Computed values

Compound	Case	Functional	Remark	Length of the new Ru-N bond in the product [Å]
a-Si3N4 with 4.3 NH2/nm² and 4.3 NH/nm²	reaction N-H* + Ru(EtCp)2 → N-Ru(EtCp)* + EtCpH (Ru(EtCp)2 = bis(ethylcyclopentadienyl)ruthenium), lateral cell area: 1.16 nm²	r2SCAN+rVV10	its edge-sharing tetrahedra may be unusually reactive; one patch of a glass that a learned potential made; the slab has a lower form	1.99